formula & space group & method & density of states within about 0.2 eV of the Fermi energy [states/eV per atom] & spin polarization P close to the Fermi level [%] & maximum site-projected spin moment [μ_B] \\
\hline
Ag4 Co1 Y5 & No. 123 & r2SCAN meta-GGA & 0.677 & 1.48 & 1.564 \\